{"compound": "the gas-phase ligand exchange SiH2I2 + Al(CH3)2Cl → SiHClI2 + AlH(CH3)2", "method": "ωB97M-V//ωB97X-D3(BJ)", "Eckart tunneling coefficient of the highest-lying transition state at 100 °C": 1, "Eckart tunneling coefficient of the highest-lying transition state at 200 °C": 1, "Eckart tunneling coefficient of the highest-lying transition state at 300 °C": 1, "Eckart tunneling coefficient of the highest-lying transition state at 400 °C": 1}
{"compound": "Ti(CH3CH(CH2)O)(CH3CH(CH3)O)3 adsorbed on Si/Ti-terminated C54-TiSi2(131) (axes a < b < c)", "method": "rev-vdW-DF2", "nearest surface Si distance from adsorbate Ti [angstrom]": 2.79, "minimum Ti(ads)-Ti(surf) bond distance [angstrom]": 3.06, "nearest surface Si distance from adsorbate C [angstrom]": 1.98, "nearest surface Ti distance from adsorbate C [angstrom]": 2.58, "nearest surface Ti distance from adsorbate H [angstrom]": 2.05, "nearest surface Si distance from adsorbate O [angstrom]": 1.77}
{"compound": "hydroxylated hexagonal La2O3(0001), with 10.0 OH per nm²", "system": "N atom (in C7H11HfN; bonded to 2 C and Hf; accepting 2 H bonds from O) of the adsorbed product of the step O-H* + O-Hf(C5H5)(NMe2)2* → (O)2Hf(C5H5)(NMe2)* + HNMe2 (earlier: HfCp(NMe2)3 binds at O-H and loses NMe2 as HNMe2), coverage 0.83 per nm²", "method": "r2SCAN on r2SCAN+rVV10 geometries", "remark": "one of several forms of this termination; the surface is metastable, as it has a lower form; the product may have lower forms; a little less sure, as it converged slowly", "Bader atomic charge q(N) in the core-hole final state, hole charge counted [e]": -1.22, "increase in the adsorbate's Bader electron population with the core hole (an overestimate of the charge transfer)": 0.20}
{"compound": "W on Ga's site with added H near the interface of amorphous SiO2 on β-Ga2O3(-201)", "system": "at a depth of 2.6 Å inside the β-Ga2O3, measured from interface 1", "method": "HSE06 hybrid DFT", "remark": "one site in one model; shallow levels aren't counted; includes a wider rearrangement of the stack; its depth differs with its charge", "stable charge state q for E_F at valence-band maximum of β-Ga2O3 [e]": 4, "stable charge state at E_F = CBM of β-Ga2O3 [e]": 0.00}
{"compound": "Ca,Nb co-doped antipolar orthorhombic Pbca ZrO2 with 3.12% Ca and 6.25% Nb on the cation sites", "system": "zero stress, one Zr29Nb2CaO64 special quasirandom structure (SQS)", "method": "r2SCAN+rVV10", "effective coordination of O atoms": 3.4, "average length of bonds to O [angstrom]": 2.140}
{"compound": "monoclinic hafnium dioxide", "space_group": "P21/c", "system": "(Sr_Hf + Nb_Hf) complex, q = -1", "method": "r2SCAN meta-GGA", "Bader atomic charge at a single O site (distance to defect centre: 1.3 Å) [e]": -1.22, "Bader atomic charge at a single O site (distance to defect centre: 1.4 Å) [e]": -1.18, "Bader atomic charge at a single O site (distance to defect centre: 2.4 Å) [e]": -1.24, "Bader charge of one O atom 2.7 Å from the defect center (lower value of the 2 types at that distance) [e]": -1.35, "net Bader charge of one oxygen atom located 2.7 Å from the center of the defect, for the higher-valued of 2 kinds of site there [e]": -1.28, "Bader atomic charge at a single O site (distance to defect centre: 2.8 Å) [e]": -1.33}
{"compound": "fcc Rh Σ9 (221)[1-10] symmetrical tilt grain boundary containing Ni", "system": "substitutional at Rh site, 4.62 solute atoms/nm²", "method": "r2SCAN + Landauer transport", "remark": "this method missed its lab check on pure metals' clean boundaries; what a magnetic solute adds depends strongly on the functional; the functionals differ on the solute's moment; may not be converged", "spin-up specific resistance [fΩ m²]": 1.10, "spin-down areal resistance [fΩ m²]": 0.901}
{"compound": "O_i defect in amorphous In-Ga-Zn oxide, cation ratio In:Ga:Zn = 2:1:1", "system": "where the defect of charge 0 is a peroxide species, first O coordinated to Ga at 2.05 Å and In at 2.49 and 2.60 Å, second to In at 2.15 and 2.21 Å", "method": "DD-PBE0", "remark": "a learned potential made the glass; not checked against measurements, and a related check on crystals missed; a single hole may be bound too weakly; one site in one model; a lower form of another sort isn't counted", "transition level ε(−/2−) measured down from the CBM [eV]": 1.87, "transition level ε(−/2−) measured from the VBM [eV]": 1.29}
{"compound": "amorphous mixed oxide of indium, gallium and zinc in the atomic proportions 2:1:3", "system": "O atom (bonded to 2 In and 2 Zn; 3.33 Å from the defect) at interstitial H (charge +1; as a hydroxyl; nearest metals Ga at 2.4 Å, In at 2.5 Å, Zn at 2.6 Å, Zn at 2.7 Å and In at 3.2 Å)", "method": "r2SCAN meta-GGA", "remark": "not checked against measurements; a learned potential made the glass; includes a lasting rearrangement of the glass; without the cell's charged background, about 0.2 eV higher per unit of positive charge; with the core hole its sign may differ", "initial-state O 1s core-level shift (CLS) from the mean O binding energy in the defect-free film [eV]": -0.25, "initial-state O 1s core-level binding energy shift relative to the same atom in the defect-free structure [eV]": -0.01}
{"compound": "cubic scandium(III) oxide", "space_group": "Ia-3", "system": "(Zr_Sc + N_O) complex, charge 0, on the Sc site with 6 O at 2.08 to 2.16 Å, atom: N with 1 Zr at 2.02 Å and 3 Sc at 2.08 to 2.16 Å, part of the defect", "method": "r2SCAN meta-GGA", "N Bader charge q (ground state) [e]": -1.71}
{"compound": "GaN(0001) with 0.75 ML Cl (relative to top-layer Ga)", "system": "etch step *GaCl + *N + HF(g) + H2O(g) → *GaCl-F + *N-H + H2O(g), where F is shared with Ga and Ga (HF splitting its H-F bond over GaCl and N, with H2O as the proton's relay), N site with initial N–Ga bond lengths of 1.93, 1.94, 1.95 and 1.98 Å, cell area 1.05 nm²", "method": "RPBE//r2SCAN+rVV10", "remark": "not checked against measurements; a higher saddle may lie on the way; other bonds change too; the polar slab has an unscreened field; the saddle covers only a later part of the step", "intrinsic activation energy (relative to the adsorbed reactant) [eV]": 2.06, "ΔE_TS (relative to the separated reactants) [eV]": 2.25, "largest cumulative energy rise from any state to a later one on the reaction and desorption pathway [eV]": 2.25}
{"compound": "β-Ga2O3", "space_group": "C2/m", "system": "Li on Ga's site next to Zr on Ga's site, in its lowest form at each charge", "method": "HSE06 hybrid DFT", "remark": "its two charges lie on unlike sites or axes; not checked against measurements", "acceptor ionization energy (0/−) [eV]": 1.19, "pressure coefficient of the energy separation from the VBM up to the (0/-1) level [meV/GPa]": 14, "pressure derivative of the (0/-1) level depth below the conduction-band minimum [meV/GPa]": 32}